First-principles data

PET-OMAD-S (machine-learned potential) predicts that TiCo2Al2 (I4mm) (+2% uniaxial strain along [100]) has an E$_{strain}$ of 2.711 meV atom⁻¹ and a uniaxial stress (tension positive) of 3.308 GPa.